{"compound": "C6H2Cl2O4", "space_group": "P21/c, monoclinic", "system": "pressure: 6 GPa", "method": "rVV10", "lowest zone-centre optic mode frequency (negative when imaginary) [1/cm]": 89.42}
{"compound": "PuGe2", "space_group": "P6/mmm, hexagonal", "method": "r2SCAN", "remark": "not the ground state; doubtful: the cell isn't fully relaxed", "lowest zone-centre optic mode frequency (negative when imaginary) [1/cm]": 40.64}
{"compound": "ZrCu4Zn", "space_group": "F-43m, cubic", "method": "PET-OMat-S (machine-learned potential)", "lowest zone-centre optic mode frequency (negative when imaginary) [1/cm]": 93.36}
{"compound": "Ti3Pt", "space_group": "Cmcm", "method": "PBEsol", "lowest zone-centre optic mode frequency (negative when imaginary) [1/cm]": 63.87}
{"compound": "YSc2Al2N5", "space_group": "I4/mmm, tetragonal", "method": "PBEsol", "lowest zone-centre optic mode frequency (negative when imaginary) [1/cm]": -218.3}
{"compound": "C28H14I2N4", "space_group": "P-1, triclinic", "method": "PET-MAD-S 1.6+D3(BJ) (machine-learned potential)", "remark": "doubtful: it relaxed to a cell whose proportions differ from the given one's by over 8%", "lowest zone-centre optic mode frequency (negative when imaginary) [1/cm]": 36.01}
{"compound": "Sr4Mg4SnSb3", "space_group": "Pm, monoclinic", "method": "PET-OMAD-S (machine-learned potential)", "lowest zone-centre optic mode frequency (negative when imaginary) [1/cm]": 56.76}
{"compound": "Ta2In3", "space_group": "P4/m, tetragonal", "method": "MACE-MPA-0 (machine-learned potential)", "lowest zone-centre optic mode frequency (negative when imaginary) [1/cm]": 54.14}